amorphous InGaZnO4 cooled from the melt at 270 K/ps, Ga atom (bonded to 4 O; 3.20 Å from the defect) at interstitial H (charge -1; as H on metal; nearest metals Ga at 1.6 Å, Zn at 3.0 Å, In at 3.0 Å, Zn at 3.1 Å and Ga at 3.2 Å); LAK on r²SCAN geometries (remark: such values missed their lab check; a learned potential made the glass; usually not the lowest form at this charge; includes a lasting rearrangement of the glass); gallium-71 quadrupolar coupling C_Q: -19.8 MHz